Computed values

[DFT-HSE06] C (space group Fd-3m), pair made of a substitutional Si impurity and an interstitial H atom: association energy ((Si_{C}–H_{i})^+ from Si_{C}^0 + H_{i}^+, > 0 is attractive) = 0.21 eV, association energy ((Si_{C}–H_{i})^- from Si_{C}^0 + H_{i}^-, > 0 is attractive) = -0.01 eV
[r²SCAN with HSE06 band edges] Bi2Pt2O7 (space group Fd-3m), interstitial H atom, Δμ from equilibrium with the host's decomposition products: defect formation energy at mid-gap = 1.37 eV
[DFT-r2SCAN] Au2O3 (space group Fdd2), (101)-oriented surface, AuO-terminated, with O beneath, from the bulk band edges: IP = 6.33 eV
[DFT-r2SCAN] MoAl5 (space group P6322), (10-10)-oriented surface, terminated by half a plane of Al, with MoAl3 beneath: work function Φ = 4.24 eV
[DFT-HSE06] Ca2MnO4 (space group I4/mmm), (110) surface, ending in half a plane of O over Ca2MnO2, from the bulk band edges: IP = 7.00 eV
[DFT-r2SCAN] θ-Al2O3, migration of the Ga_{Al}–V_{Al} pair, -3 charge state: barrier to migration in the [0 1 0] direction = 2.56 eV, maximum saddle-point energy of jumps in which the solute moves = 2.56 eV, two-dimensional migration barrier ΔE_m in the (1 0 0) plane (upper limit) = 2.80 eV, three-dimensional diffusion barrier (upper limit) = 2.99 eV
[PBE0] monoclinic ZrO2 (space group P21/c), pair made of an Al dopant on a Zr site and a Ge dopant on a Zr site: ε(0/-) − E_v = 1.42 eV, ε(-/3-) − E_v = 4.22 eV
[DFT-r2SCAN] Rb2SrCr2O8 (space group R-3m), (01-18)-oriented surface, terminated by 2 O, with RbO beneath: vertical relaxation of surface oxygen (negative towards the centre of the slab) = -0.14 Å
[DFT-r2SCAN] InGaZnO4 (space group P2/m), zinc divacancy, ordered alloy (remark: v_Zn–v_Zn can rearrange into a lower defect): ε(-/3-) − E_v = 0.97 eV
[r²SCAN with HSE06 band edges] Ge5Si11 (space group Cm), Si monovacancy, lattice site 2a (1.0 0 0.5), growth environment most favourable for its incorporation: defect formation energy at mid-gap = 3.35 eV
[r²SCAN with HSE06 band edges] garnet-type Ca3Zn3Te2O12, Ca antisite on the Zn site: ZPL (e⁻ capture at q = +1) = 3.48 eV, lattice reorganization energy λ (e⁻ capture, initial q = +1) = 1.16 eV, mean phonon energy ħω for electron capture at q = +1 = 55 meV, lower-bound estimate of the Huang–Rhys parameter S for electron trapping in charge state +1 = 21.0, classical barrier for nonradiative electron capture in the +1 charge state = 1.16 eV, photoluminescence peak energy for radiative recombination of a conduction-band electron with the defect in charge state +1 = 2.32 eV
[r²SCAN+rVV10 with HSE06 band edges] In2AlSb3 (space group I-4m2), Sn dopant on an In site, growth conditions giving the lowest defect formation energy: defect formation energy at mid-gap = 0.27 eV